Computed values

H-terminated Si(100)-(2×1) (one H per dimer atom), one impact of a neutral 50 eV Ar atom, at 75° polar incidence onto a 0 K slab, trajectory passing 1.61 Å from H 1.4 Å over the top and 0.75 Å from H 1.4 Å over the top, depths measured from the host's highest atom, positive downward, negative above | r2SCAN molecular dynamics (remark: one trajectory, not a mean) | kinetic energy of the slab (at 0.8 fs): 0.00 eV | kinetic energy of the slab (at 5 fs): 0.00 eV | kinetic energy of the slab (at 9.2 fs): 0.00 eV | kinetic energy of the slab (at 13.4 fs): 0.00 eV | kinetic energy of the slab (at 17.6 fs): 0.00 eV | kinetic energy of the slab (at 21.7 fs): 0.00 eV
rearranged form of bare β-Si3N4(0001), one impact of a neutral 5 eV Cl atom, incident along the normal, aimed at a point 0.1 Å from the highest Si atom, on a line that passes 0.10 Å from Si 0.6 Å below the top and 1.66 Å from N at the top, slab at 0 K, depths below the host's highest atom, negative above it | r2SCAN molecular dynamics (remark: one trajectory, not a mean) | kinetic energy of the slab (at 1.3 fs): 0.00 eV | kinetic energy of the slab (at 13 fs): 0.02 eV | kinetic energy of the slab (at 24.4 fs): 0.10 eV | kinetic energy of the slab (at 36 fs): 0.39 eV | kinetic energy of the slab (at 40.4 fs): 1.16 eV | kinetic energy of the slab (at 76.9 fs): 2.49 eV
adsorbate-free Cu(111), one impact of a neutral 25 eV Xe atom, normal impact, aim point at in-plane distances of 0.71 and 1.90 Å from two outermost-layer Cu atoms, sample at 0 K, depths referenced to the topmost host atom, negative outward | r2SCAN molecular dynamics (remark: one trajectory, not a mean) | kinetic energy of the slab (at 1.3 fs): 0.00 eV | kinetic energy of the slab (at 11.6 fs): 0.00 eV | kinetic energy of the slab (at 22.3 fs): 0.00 eV | kinetic energy of the slab (at 33 fs): 0.01 eV | kinetic energy of the slab (at 44.2 fs): 0.34 eV | kinetic energy of the slab (at 51.9 fs): 4.09 eV
bare (0001) surface of α-quartz SiO2, closed by siloxane bridges, one impact of a neutral 25 eV H atom, incident along the normal, aimed at a point 0.1 Å from the highest Si atom, on a line that passes 1.57 Å from O at the top and 1.51 Å from O 0.1 Å below the top, slab at 0 K, depths below the host's highest atom, negative above it | r2SCAN molecular dynamics (remark: the pseudopotentials make the closest collision's repulsion too low; one trajectory, not a mean) | kinetic energy of the slab (at 0.1 fs): 0.00 eV | kinetic energy of the slab (at 1 fs): 0.00 eV | kinetic energy of the slab (at 2 fs): 0.00 eV | kinetic energy of the slab (at 2.9 fs): 0.01 eV | kinetic energy of the slab (at 4.1 fs): 0.79 eV | kinetic energy of the slab (at 4.6 fs): 1.95 eV
TiN(111), with a full layer of NH in the places of the next N, one impact of a neutral 25 eV Ar atom, perpendicular incidence, path missing H (1.0 Å above the top) by 1.44 Å and H (1.0 Å above the top) by 1.54 Å, slab temperature 0 K, depth origin at the host's highest atom, increasing downward | r2SCAN molecular dynamics (remark: one trajectory, not a mean) | kinetic energy of the slab (at 1.2 fs): 0.00 eV | kinetic energy of the slab (at 7.1 fs): 0.00 eV | kinetic energy of the slab (at 13 fs): 0.02 eV | kinetic energy of the slab (at 19 fs): 0.47 eV | kinetic energy of the slab (at 26.6 fs): 2.29 eV | kinetic energy of the slab (at 36.8 fs): 4.86 eV
bare MgO(100), one impact of a neutral 25 eV Ar atom, incident along the normal, on a line that passes 0.62 Å from O at the top and 1.48 Å from Mg at the top, slab at 0 K, depths below the host's highest atom, negative above it | r2SCAN molecular dynamics (remark: the total energy wasn't well conserved; one trajectory, not a mean) | kinetic energy of the slab (at 1.2 fs): 0.00 eV | kinetic energy of the slab (at 7.1 fs): 0.00 eV | kinetic energy of the slab (at 13 fs): 0.01 eV | kinetic energy of the slab (at 19.1 fs): 0.20 eV | kinetic energy of the slab (at 26.1 fs): 4.13 eV | kinetic energy of the slab (at 42.1 fs): 9.35 eV
(110) face of tungsten, initially clean, with 14.2 F per nm² added, one impact of a neutral 15 eV Ar atom, incident normally, aim point 0.1 Å from the uppermost atom, F, path passing F 1.6 Å above the top at 0.08 Å and W at the top at 1.37 Å, slab at 0 K, depth is distance below the host's highest atom, negative above it | r2SCAN molecular dynamics (remark: one trajectory, not a mean) | kinetic energy of the slab (at 75.9 fs): 5.72 eV | kinetic energy of the slab (at 92.2 fs): 4.74 eV | kinetic energy of the slab (at 134.7 fs): 3.90 eV